DFT results

Formula & Case & Theory & Remark & Work of cleaving inside the CoSi2, leaving its interfacial layer attached [J/m²] \\
\hline
coincidence interface of Si-terminated CoSi2(111) with β-Si3N4(0001) & matched at 4:1 surface cells, rotated by 0°, Si3N4 strained by -1.2% and -1.2% & GGA-PBEsol & not checked against measurements; an idealized interface & 3.26 \\
the coincidence interface of Si-terminated CoSi2(111) with N-terminated WC-type TaN(0001) & matched at 7:12 surface cells, rotated by 10.9°, TaN strained by -2.2% and -2.2% & RPBE & not checked against measurements; an idealized interface; its electronic or magnetic state is unsure; a lower structure may exist; the clean interface may be only metastable & 2.41 \\